Computed values

We ran r²SCAN on BaCu in P63/mmc and found that its heat of formation is 0.0 eV atom⁻¹.